First-principles data

Task: estimate the r2SCAN+rVV10 with HSE06 band edges result for cubic ZnTe(110) on a TiO₂(101) (I4₁/amd) substrate.
Answer: valence offset (film less substrate) 2.89 eV and conduction offset (film less substrate) 1.33 eV